the Fe-Pt-Ni compound FePt2Ni (I-4m2) was studied in AM05, where its electronic density of states near the Fermi level (within about 0.2 eV) equals 1.033 states/eV per atom, its average band velocity magnitude at EF equals 2.470 10⁵ m/s, its degree of spin polarisation around EF equals -48.96 % and its highest spin magnetic moment among all atomic sites equals 2.992 μB.
The (001) surface of SbVO4 (P21/c) (7.7 Å film) was studied in WC (remark: not the ground state), where its electronic density of states near the Fermi level (within about 0.2 eV) equals 0.325 states/eV per atom, its degree of spin polarisation around EF equals 87.85 % and its highest spin magnetic moment among all atomic sites equals 1.228 μB.
A (100) slab of V-Mn compound V10Mn (C2/m) (d_slab = 20.6 Å) was studied in OFR2, where its electronic density of states near the Fermi level (within about 0.2 eV) equals 1.438 states/eV per atom.
Within r²SCAN, the Mg-Sn compound Mg4Sn3 (Immm) is found to have an electronic density of states near the Fermi level (within about 0.2 eV) of 0.354 states/eV per atom.
U2SbN2(11-20) (P-3m1) (d_slab = 5.7 Å) was studied in PBEsol, where its electronic density of states near the Fermi level (within about 0.2 eV) equals 1.938 states/eV per atom, its degree of spin polarisation around EF equals 85.41 % and its highest spin magnetic moment among all atomic sites equals 1.126 μB.
Within r²SCAN, a (101) slab of Pd-Zn-In compound PdZnIn4 (P4/mmm) (d_slab = 11.1 Å) is found to have an electronic density of states near the Fermi level (within about 0.2 eV) of 0.415 states/eV per atom.
Within PBEsol, ZrMo3C2N2(010) (C2/m) (d_slab = 4.4 Å) is found to have an electronic density of states near the Fermi level (within about 0.2 eV) of 0.573 states/eV per atom.
Within PBEsol, ZrAg2 (I4/mmm) is found to have an electronic density of states near the Fermi level (within about 0.2 eV) of 0.542 states/eV per atom and an average band velocity magnitude at EF of 2.420 10⁵ m/s.
A (100) slab of Zr-Co-Ni compound Zr4CoNi (I422) (d_slab = 12.7 Å) was studied in r²SCAN, where its electronic density of states near the Fermi level (within about 0.2 eV) equals 1.176 states/eV per atom.
Within r²SCAN, a (10-10) slab of lithium iridium silicide (Li2IrSi3) (P63/mmc) (d_slab = 8.6 Å) is found to have an electronic density of states near the Fermi level (within about 0.2 eV) of 0.262 states/eV per atom.
The (010) surface of W3CrB4 (Imm2) (7.7 Å film) was studied in r²SCAN (remark: doubtful), where its electronic density of states near the Fermi level (within about 0.2 eV) equals 0.490 states/eV per atom, its degree of spin polarisation around EF equals 5.57 % and its highest spin magnetic moment among all atomic sites equals 2.697 μB.
Within LDA, the (001) surface of CaNi4Si6 (I-42m) (4.2 Å film) (remark: doubtful) is found to have an electronic density of states near the Fermi level (within about 0.2 eV) of 0.440 states/eV per atom.